{"formula": "PbFeVO5", "sg": "C2/c, #15", "xc": "r2SCAN+U", "maximum local moment m_max [μ_B]": 3.88, "μ_0M_s [T]": 0.00, "magnetic energy difference ΔE = E_other − EFM (lowest-energy other order) [meV per magnetic atom]": -123.7}
{"formula": "LiEuH3", "sg": "Pm-3m, #221", "xc": "GGA-PBE", "maximum local moment m_max [μ_B]": 6.69, "μ_0M_s [T]": 1.59, "magnitude of the spin polarization at the Fermi level [%]": 100, "magnetic energy difference ΔE = E_other − EFM (lowest-energy other order) [meV per magnetic atom]": 32}
{"formula": "ScFe6Sn6", "sg": "P6/mmm", "xc": "GGA-PBE", "maximum local moment m_max [μ_B]": 2.29, "μ_0M_s [T]": 0.00, "magnitude of the spin polarization at the Fermi level [%]": 0.0, "magnetic energy difference ΔE = E_other − EFM (lowest-energy other order) [meV per magnetic atom]": -23}
{"formula": "Ca2CoFeO5", "sg": "Ima2, #46", "xc": "r2SCAN+U", "maximum local moment m_max [μ_B]": 3.86, "μ_0M_s [T]": 0.00, "magnetic energy difference ΔE = E_other − EFM (lowest-energy other order) [meV per magnetic atom]": -202}
{"formula": "NaYNiRuO6", "sg": "Pc, #7", "xc": "r2SCAN+U", "maximum local moment m_max [μ_B]": 1.63, "μ_0M_s [T]": 0.00, "magnetic energy difference ΔE = E_other − EFM (lowest-energy other order) [meV per magnetic atom]": -34}
{"formula": "TiVNiBe", "sg": "F-43m, #216", "xc": "r2SCAN meta-GGA", "maximum local moment m_max [μ_B]": 2.09, "μ_0M_s [T]": 0.71, "magnitude of the spin polarization at the Fermi level [%]": 100, "magnetic energy difference ΔE = E_other − EFM (lowest-energy other order) [meV per magnetic atom]": 109}
{"formula": "CsNi2OF5", "sg": "I-4m2, #119", "xc": "r2SCAN+U", "remark": "the magnetic order is undecided", "maximum local moment m_max [μ_B]": 1.49, "μ_0M_s [T]": 0.36, "magnitude of the spin polarization at the Fermi level [%]": 100, "magnetic energy difference ΔE = E_other − EFM (lowest-energy other order) [meV per magnetic atom]": 4}
{"formula": "NaFe2Pt3", "sg": "P6/mmm, #191", "xc": "r2SCAN meta-GGA", "maximum local moment m_max [μ_B]": 3.36, "μ_0M_s [T]": 0.84, "magnitude of the spin polarization at the Fermi level [%]": 59, "magnetic energy difference ΔE = E_other − EFM (lowest-energy other order) [meV per magnetic atom]": 17}
{"formula": "Ba2GdBiO6", "sg": "R-3", "xc": "GGA-PBE", "maximum local moment m_max [μ_B]": 6.76, "μ_0M_s [T]": 0.00, "magnetic energy difference ΔE = E_other − EFM (lowest-energy other order) [meV per magnetic atom]": -1}
{"formula": "ZrVF6", "sg": "Imma", "xc": "r2SCAN+U", "remark": "the magnetic order is undecided", "maximum local moment m_max [μ_B]": 2.20, "μ_0M_s [T]": 0.00, "magnetic energy difference ΔE = E_other − EFM (lowest-energy other order) [meV per magnetic atom]": -1}
{"formula": "MnRuOsSb", "sg": "F-43m, #216", "xc": "r2SCAN meta-GGA", "maximum local moment m_max [μ_B]": 3.79, "μ_0M_s [T]": 0.00, "magnitude of the spin polarization at the Fermi level [%]": 0.0, "magnetic energy difference ΔE = E_other − EFM (lowest-energy other order) [meV per magnetic atom]": -12}
{"formula": "Mn3Al", "sg": "Fm-3m", "xc": "r2SCAN meta-GGA", "maximum local moment m_max [μ_B]": 3.74, "μ_0M_s [T]": 0.74, "magnitude of the spin polarization at the Fermi level [%]": 8, "magnetic energy difference ΔE = E_other − EFM (lowest-energy other order) [meV per magnetic atom]": -128}
{"formula": "HgTi4WF4", "sg": "Cm", "xc": "r2SCAN+rVV10", "maximum local moment m_max [μ_B]": 0.33, "μ_0M_s [T]": 0.09, "magnitude of the spin polarization at the Fermi level [%]": 50, "magnetic energy difference ΔE = E_other − EFM (lowest-energy other order) [meV per magnetic atom]": 8}
{"formula": "K6NiCrS6", "sg": "Cm, #8", "xc": "r2SCAN meta-GGA", "maximum local moment m_max [μ_B]": 1.87, "μ_0M_s [T]": 0.00, "magnetic energy difference ΔE = E_other − EFM (lowest-energy other order) [meV per magnetic atom]": -14}
{"formula": "NaVF3", "sg": "Cc, #9", "xc": "r2SCAN+U", "maximum local moment m_max [μ_B]": 2.22, "μ_0M_s [T]": 0.00, "magnetic energy difference ΔE = E_other − EFM (lowest-energy other order) [meV per magnetic atom]": -54.8}
{"formula": "Sr3Os2Tc2O12", "sg": "C2, #5", "xc": "r2SCAN meta-GGA", "maximum local moment m_max [μ_B]": 1.30, "μ_0M_s [T]": 0.00}